{"compound": "HfTiV2O8", "space_group": "Pm, monoclinic", "method": "DFT-PBE", "mean Ti–neighbor distance (5 nearest neighbors) [Å]": 1.910, "mean Hf–neighbor distance (5 nearest neighbors) [Å]": 2.013}